When gaseous SiH3(iPr) (name: isopropylsilane) is calculated with binary-encounter-Bethe (BEB) theory on G0W0 levels//ωB97X-D3(BJ) (remark: not checked against measurements), the electron energy at the peak of the ionization cross section is 68 eV. When gaseous Si(allyl)Cl3 (name: (allyl)trichlorosilane) is calculated with binary-encounter-Bethe (BEB) theory on G0W0 levels//ωB97X-D3(BJ) (remark: not checked against measurements), the electron energy at the peak of the ionization cross section is 70 eV. When gaseous GeOI (name: iodooxogermanium) is calculated with binary-encounter-Bethe (BEB) theory on G0W0 levels//ωB97X-D3(BJ) (remark: not checked against measurements), the electron energy at the peak of the ionization cross section is 64 eV. When gaseous GeH2(CO) (name: carbonyldihydridogermanium) is calculated with binary-encounter-Bethe (BEB) theory on G0W0 levels//ωB97X-D3(BJ) (remark: not checked against measurements), the electron energy at the peak of the ionization cross section is 65 eV. When gaseous Ge(OAc)2 (name: bis(acetato)germanium) is calculated with binary-encounter-Bethe (BEB) theory on G0W0 levels//ωB97X-D3(BJ) (remark: not checked against measurements), the electron energy at the peak of the ionization cross section is 84 eV. We ran binary-encounter-Bethe (BEB) theory on G0W0 levels//ωB97X-D3(BJ) on gaseous Sr(allyl)2 (name: bis(allyl)strontium) (remark: not checked against measurements) and found that its electron energy at the peak of the ionization cross section is 64 eV. We ran binary-encounter-Bethe (BEB) theory on G0W0 levels//ωB97X-D3(BJ) on gaseous Ge(O)H (name: hydridooxogermanium) (remark: not checked against measurements) and found that its electron energy at the peak of the ionization cross section is 71 eV. When gaseous SiMe2Et (name: ethyldimethylsilicon) is calculated with binary-encounter-Bethe (BEB) theory on G0W0 levels//ωB97X-D3(BJ) (remark: not checked against measurements), the electron energy at the peak of the ionization cross section is 67 eV. When gaseous InH3(CO) (name: carbonyltrihydridoindium) is calculated with binary-encounter-Bethe (BEB) theory on G0W0 levels//ωB97X-D3(BJ) (remark: not checked against measurements), the electron energy at the peak of the ionization cross section is 78 eV. We ran binary-encounter-Bethe (BEB) theory on G0W0 levels//ωB97X-D3(BJ) on gaseous CHFCl (name: chlorofluoromethyl radical) (remark: not checked against measurements) and found that its electron energy at the peak of the ionization cross section is 84 eV. When gaseous SnCl3(O2CH) (name: trichloro(formato)tin) is calculated with binary-encounter-Bethe (BEB) theory on G0W0 levels//ωB97X-D3(BJ) (remark: not checked against measurements), the electron energy at the peak of the ionization cross section is 76 eV. When gaseous GaOI (name: iodooxogallium) is calculated with binary-encounter-Bethe (BEB) theory on G0W0 levels//ωB97X-D3(BJ) (remark: not checked against measurements), the electron energy at the peak of the ionization cross section is 70 eV. We ran binary-encounter-Bethe (BEB) theory on G0W0 levels//ωB97X-D3(BJ) on gaseous ZnH(SiH3) (name: hydrido(silyl)zinc) (remark: not checked against measurements) and found that its electron energy at the peak of the ionization cross section is 66 eV. We ran binary-encounter-Bethe (BEB) theory on G0W0 levels//ωB97X-D3(BJ) on gaseous SiH3(iBu) (name: isobutylsilane) (remark: not checked against measurements) and found that its electron energy at the peak of the ionization cross section is 69 eV. We ran binary-encounter-Bethe (BEB) theory on G0W0 levels//ωB97X-D3(BJ) on gaseous GeCl3(NEtMe) (name: trichloro(ethylmethylamino)germane) (remark: not checked against measurements) and found that its electron energy at the peak of the ionization cross section is 71 eV.